Computed values

| Crystal | Space group | Functional | Result |
|---|---|---|---|
| Ga2Ge3Sr2 | #63 | r²SCAN | Ga-site Vzz -2.71 ×10²¹ V/m²; EFG asymmetry parameter η at the Ga site 0.18; magnitude of e²qQ/h at the Ga site 11.2 MHz; Ga NQR frequency ν_NQR (highest line) 5.63 MHz |
| Al2Mg3Sc2 | #65 | r²SCAN | volume per atom 21 Å3/atom |
| dittmarite-type KMnPO4·H2O | - | r2SCAN+U shifted to the HSE06 gap | long-wavelength refractive index 1.61; clamped-ion dielectric permittivity ε(∞) 2.58; real part of the complex refractive index at 589 nm 1.62; birefringence in the long-wavelength limit 0.013; Δn(589 nm) 0.013; Abbe number 67 |
| Mn2Fe3 | P4/mmm | r²SCAN | average net Bader charge per Mn atom 0.21 e; average net Bader charge per Fe atom -0.14 e |
| CaSn3 | #99 | r²SCAN | abs. cross section per particle volume (small sphere in water, 400–700 nm) 9.6 μm²/μm³; abs. cross section per particle volume (small sphere in water, 700–1350 nm) 1.8 μm²/μm³ |
| La2O4Sr | #62 | r²SCAN | occupation n_5d per La atom 1.2; La 5d-band center vs. VBM (occupied states) -1.76 eV; occupation n_4f per La atom 0.2; La 4f-band center vs. VBM (occupied states) -0.90 eV; occupation n_2p per O atom 4.9; O 2p-band center vs. VBM (occupied states) -1.21 eV |
| AgBaBrSe | #166 | r2SCAN+rVV10 | hole effective mass in the ab plane 1.6 m_e; hole mass parallel to the c-axis 16 m_e |
| FeO6Rh2 | #162 | r2SCAN+U | average interband contribution to Im(ε) in the 800–2500 nm range 12 |
| CaAg2MgF6 | P21/c | r²SCAN | Mg-site Vzz 0.20 ×10²¹ V/m²; EFG asymmetry parameter η at the Mg site 0.82; magnitude of e²qQ/h at the Mg site 0.986 MHz; Mg NQR frequency ν_NQR (highest line) 0.269 MHz |
| Nb4AuC2Se | P-6m2 | r²SCAN | volume per atom 15 Å3/atom |
| Al2O4Sr | #4 | r²SCAN | elastic constant C44 53.1 GPa; elastic constant C55 60.3 GPa; elastic constant C66 42.3 GPa; elastic constant C15 7.8 GPa; elastic constant C25 -5.0 GPa; elastic constant C35 -0.4 GPa |
| Al2BaSe4 | #97 | r2SCAN+rVV10 shifted to the HSE06 gap | long-wavelength refractive index 2.22; clamped-ion dielectric permittivity ε(∞) 4.94; real part of the complex refractive index at 589 nm 2.31; birefringence in the long-wavelength limit 0.072; Δn(589 nm) 0.083; Abbe number 19 |
| In2O6Zn3 | #1 | r²SCAN | elastic constant C45 -0.4 GPa; elastic constant C46 -4.7 GPa; elastic constant C56 0.1 GPa |
| As3Pd6SiSr | #187 | r²SCAN | product of resistivity and electron mean free path along the least favourable axis 19.1 ×10⁻¹⁶ Ω m² |
| MnC12N4H8Se2Cl2 | #2 | r2SCAN+rVV10 shifted to the HSE06 gap | long-wavelength refractive index 2.00; clamped-ion dielectric permittivity ε(∞) 3.98; real part of the complex refractive index at 589 nm 2.10; birefringence in the long-wavelength limit 0.625; Δn(589 nm) 0.749; direct absorption edge (α = 1 μm⁻¹) 2.72 eV |
| double perovskite Ba2BiLuO6 | - | r2SCAN shifted to the HSE06 gap | direct absorption edge (α = 10 μm⁻¹) 4.20 eV; optical absorption coefficient for vertical transitions at a wavelength of 589 nm 0.00 per μm; limiting efficiency of a 0.5-micrometre-thick solar cell based on the direct absorption spectrum 0.9 % |